DFT results

## tetragonal GeO2, Os substituting for Ge (OsGe), charge +1, spin 3/2, about D2h symmetry, nucleus: O with 3 Ge at 1.88 to 1.90 Å, 3.92 Å from the atom with the most spin, mean of 8 alike
HSE06 results
remark: the ground state is unsure
¹⁷O A-tensor eigenvalue of smallest magnitude: -0.32 MHz
principal component of A(¹⁷O) with the second-largest magnitude: -0.35 MHz
oxygen-17 hyperfine interaction tensor eigenvalue farthest from zero: -1.37 MHz
core spin-polarisation contribution to A_iso(¹⁷O): 0.16 MHz

## HfSiO4 (I41/amd), Cu on Hf's site, charge 0, spin 3/2, about Cs symmetry, nucleus: O with 1 Si at 1.64 Å, 1 Cu at 2.02 Å and 1 Hf at 2.27 Å, 2.02 Å from the atom with the most spin
HSE06 results
remark: a lower, rearranged state exists; the ground state is unsure
¹⁷O A-tensor eigenvalue of smallest magnitude: -18.0 MHz
principal component of A(¹⁷O) with the second-largest magnitude: -21.7 MHz
oxygen-17 hyperfine interaction tensor eigenvalue farthest from zero: -35.7 MHz
core spin-polarisation contribution to A_iso(¹⁷O): 5.39 MHz